{"compound": "OsC3O3I2", "space_group": "C2/m", "method": "r²SCAN+D3", "E_latt [kJ/mol]": 136.4}
{"compound": "triclinic Cl11N3P4", "space_group": "P1, #1", "method": "r²SCAN+D4", "E_latt [kJ/mol]": 130.4}
{"compound": "orthorhombic Br3CF", "space_group": "Pnma, #62", "method": "r²SCAN+rVV10", "E_latt [kJ/mol]": 55.1}
{"compound": "orthorhombic Cl2S2", "space_group": "Fdd2, #43", "method": "r²SCAN+rVV10", "E_latt [kJ/mol]": 48.4}
{"compound": "triclinic Br8Ga2Hg3", "space_group": "P-1, #2", "method": "r²SCAN+rVV10", "E_latt [kJ/mol]": 273.1}
{"compound": "Hg3ZnCl4", "space_group": "C2/m", "method": "r²SCAN+D4", "E_latt [kJ/mol]": 386.5}
{"compound": "cubic NO2", "method": "r²SCAN+rVV10", "E_latt [kJ/mol]": 54.6}